First-principles data

| Formula | Space group | Case | Functional | Remark | Result |
|---|---|---|---|---|---|
| Ba2Bi2O2S3 | C2/m | -0.75% biaxial strain in the (100) plane | r2SCAN meta-GGA | - | energy relative to the unstrained cell 0.656 meV/atom; mean in-plane stress, positive in tension -0.567 GPa |
| In$_4$NAs$_2$P | No. 156 | - | DFT (PBEsol) | - | lowest optical phonon at the zone centre (negative if imaginary) 31.92 cm⁻¹ |
| CuAlTe$_2$ | No. 6 | P = 2 GPa | HSE06+D3 | doubtful | lowest optical phonon at the zone centre (negative if imaginary) 37.71 cm⁻¹ |
| MgZrRuAu | No. 99 | - | DFT (PBEsol) | - | density of states within about 0.2 eV of the Fermi level 0.544 states/eV per atom; mean Fermi velocity 4.294 10⁵ m/s; shear modulus (Hill average) 46.00 GPa; Young's modulus (Hill average) 123.0 GPa; elastic constant C11 196.6 GPa; elastic constant C12 93.07 GPa |